Formula & Symmetry & System & Functional & Remark & Work function [eV] \\
\hline
Al1 C1 Co2 Y1(100) surface & Cmcm, no. 63 & film thickness 7.6 Å & HSE06 & - & 4.13 \\
Fe2 Ni1 Te2 & - & Co replacing Fe in a sheet, site fraction 1/8 & HSE06 & doubtful & 4.43 \\
Mn2Al & I4/mmm & (110) surface, 9.7 Å film & HSE06 & - & 4.81 \\
Co1 Hf1 Si3(100) surface & Cmmm, no. 65 & film thickness 7.6 Å & BEEF-vdW & - & 4.79 \\
Sc3 Se1 & - & (001)-oriented slab, slab thickness of about 8 Å & PBEsol & - & 3.24 \\
Ba8 Ga2 Zn1(110) surface & C2/m, no. 12 & film thickness 16.4 Å & HSEsol & - & 2.31 \\
Au5 In4 Ni1(110) surface & C2/m, no. 12 & film thickness 11.8 Å & PBEsol & - & 4.38 \\
Ba1 In1 Pd1(001) surface & C2/m, no. 12 & film thickness 11.4 Å & r2SCAN & - & 2.18 \\
Al3 Ir1 La1(100) surface & I4mm, no. 107 & film thickness 6.4 Å & r2SCAN & - & 3.79 \\
BaLaAu4 & P6/mmm & (11-20) surface, 4.8 Å film & r2SCAN & - & 3.84 \\
Co2 Sc7 Se2(010) surface & Imm2, no. 44 & film thickness 20.7 Å & LDA & - & 3.96 \\
Ir1 Ni1 Sn4(101) surface & P4/mmm, no. 123 & film thickness 14.5 Å & PBEsol & - & 4.30 \\
Co1 Ni1 Pd1(100) surface & C2/m, no. 12 & film thickness 15.9 Å & HSE06 & - & 4.38 \\
Ni2Zn2Ge & - & (10-10) film, about 14 Å thick (on the ordered crystal's own axes), with Pt for the outermost Ni & PBEsol & - & 4.80 \\
Pt2AgGa2 & P4/mbm & (100) surface, 11.1 Å film & TASK & - & 4.66 \\
Ba2 La1 O3(010) surface & Immm, no. 71 & film thickness 10.6 Å & PBEsol & - & 2.27 \\